F diffusion along the Σ19 (116)[1-10] symmetric tilt grain boundary in bcc W; r2SCAN (remark: this method missed its lab check); F–V pair migration energy along [1-10] (W sites): 2.10 eV; F–V pair migration energy along [33-1] (W sites): 3.54 eV; energy barrier for interstitial fluorine migration parallel to [1-10]: 0.80 eV; energy barrier for interstitial fluorine migration parallel to [33-1]: 3.26 eV